PET-OMAD-S (machine-learned potential) gives CuHg2InTe4 (I-42m) a volume of 32.1 A^3/atom.
r2SCAN+SOC gives In2Te (Cmcm) (ε_biax = +2% in the (100) plane) a mean density of states in a window of roughly ±0.2 eV centred on EF of 0.345 states/eV per atom, an energy relative to the unstrained structure of 4.086 meV/atom and a mean in-plane stress σ∥ (positive = tensile) of 1.022 GPa.